Calculated properties

Within r2SCAN molecular dynamics, the recoil ejection of N from the surface of bare TiN(100) (kick 25° from the outward normal at a random open azimuth to the N atom, which has 5 N-Ti bonds to the surface and is outermost, 0.71 nm² cell at 0 K, one trajectory after a recoil of 11.89 eV) is found to have a normal kinetic energy of the N atom at 53.1 fs of 0.91 eV and a normal kinetic energy of the N atom at 69.18 fs of 0.73 eV.